DFT results

Compound & Space group & Case & Method & Remark & Ionization energy [eV] \\
\hline
CaLaPTe (11$\bar{2}$0) & R3m, No. 160 & film thickness 6.5 Å & mBEEF & - & 4.00 \\
In$_2$AlGaS$_3$Se & - & 2D sheet & LDA & doubtful & 6.41 \\
Tl2GeF6 & Fm-3m & (110) surface, 6.0 Å film & r²SCAN & - & 8.14 \\
CaPb$_2$Te$_3$ (010) & Immm, No. 71 & film thickness 16.0 Å & r2SCAN+rVV10 & - & 4.67 \\
AgGaO2 & Pna21 & (010) surface, 3.5 Å film & EV93 & - & 5.51 \\
Ge$_2$Sn (100) & I$\bar{4}$m2, No. 119 & 4.2 Å layer with hydrogen surface passivation & PBEsol & - & 4.78 \\
As$_2$Hg (11$\bar{2}$0) & P$\bar{3}$m1, No. 164 & film thickness 9.2 Å & HSE06 & - & 4.88 \\
3R-CCl$_2$Lu$_2$ & - & nanosheet, layer number N = 1 & r2SCAN+D3(BJ) & - & 5.83 \\
La3Pd2Si2N3 & I4/mmm & (100) surface, 3.9 Å film & PBEsol & - & 1.99 \\
GaIn$_2$PSb$_2$ (11$\bar{2}$0) & P3m1, No. 156 & film thickness 6.5 Å & PBEsol & - & 4.78 \\
Hf$_4$S$_4$Se$_3$Te & - & nanosheet & HSE06 & - & 6.02 \\
BGa$_4$P$_5$ (11$\bar{2}$0) & R3m, No. 160 & film thickness 5.6 Å & HISS & - & 5.51 \\
CdHg$_2$SeTe$_2$ (100) & Imm2, No. 44 & film thickness 11.3 Å & r²SCAN & - & 5.27 \\
Cu$_2$Se$_3$Si (100) & Cmc2$_1$, No. 36 & film thickness 11.5 Å & vdW-DF3-opt1 & - & 5.01 \\
AsBi$_3$S$_3$ (010) & P2$_1$/m, No. 11 & film thickness 6.2 Å & HSE06 & - & 4.91 \\
Cd$_2$SSe$_2$Zn (11$\bar{2}$0) & P3m1, No. 156 & film thickness 6.2 Å & r2SCAN+D4 & - & 5.98 \\
Cs$_2$FeH$_6$Na (11$\bar{2}$0) & P$\bar{3}$m1, No. 164 & film thickness 9.2 Å & PBEsol & - & 2.37 \\
O$_3$SiZn (010) & Pnc2, No. 30 & film thickness 10.8 Å & optB88-vdW & - & 6.75 \\
ZnInNO & Pca21 & (100) surface, 5.9 Å film & HSE06 & - & 5.69 \\
Ba$_5$S$_6$Sn (010) & C2/m, No. 12 & film thickness 13.3 Å & r2SCAN+SOC & - & 3.14 \\
MgCdSSe & Pm & (010) surface, 18.7 Å film & HSE06 & - & 6.61 \\
MoN$_3$Y (110) & P2$_1$/m, No. 11 & film thickness 6.0 Å & HSE06 & - & 6.10 \\
HgISbTe (010) & Cm, No. 8 & film thickness 4.2 Å & PBEsol & - & 4.98 \\
Na$_2$RbSe$_4$Ta (100) & I$\bar{4}$2m, No. 121 & film thickness 7.5 Å & r²SCAN & - & 6.02 \\